First-principles data

reaction TaH(NH2)Cp2* → TaHCp2(NH)* + H* on N-terminated ε-TaN(10-11) by rev-vdW-DF2 -> stretched N-H bond length in the TS geometry (bond breaking) 1.35 Å, imaginary frequency of the transition state (magnitude, rigid slab) 1297 cm-1, transition-state net Bader charge of the adsorbate -1.45 e, zero-point energy correction to the forward activation energy -0.17 eV
reaction Hf(N(CH3)2)3(NH2)(Cp)* → Hf(HN(CH3)2)(N(CH3)2)2Cp(NH)* on Hf/N-terminated HfN(100) by rev-vdW-DF2 (remark: a much lower path may exist) -> stretched N-H bond length in the TS geometry (bond breaking) 1.29 Å, N···H distance in the TS geometry (bond making) 1.35 Å, imaginary frequency of the transition state (magnitude, rigid slab) 1299 cm-1, transition-state net Bader charge of the adsorbate -0.86 e, zero-point energy correction to the forward activation energy -0.17 eV
CH₂NH₂* → CH₂NH* + H* on the Si-terminated Mo₅Si₃(110) surface by rev-vdW-DF2 -> stretched N-H bond length in the TS geometry (bond breaking) 1.45 Å, imaginary frequency of the transition state (magnitude, rigid slab) 1111 cm-1, transition-state net Bader charge of the adsorbate -0.88 e, zero-point energy correction to the forward activation energy -0.17 eV
reaction HiPr-amd* → iPr-amd* + H* on Al/Cu-terminated θ-CuAl2(101), HiPr-amd: N,N'-diisopropylacetamidine, iPr-amd: N,N'-diisopropylacetamidinate by rev-vdW-DF2 -> stretched N-H bond length in the TS geometry (bond breaking) 1.42 Å, imaginary frequency of the transition state (magnitude, rigid slab) 917 cm-1, transition-state net Bader charge of the adsorbate -0.74 e, zero-point energy correction to the forward activation energy -0.23 eV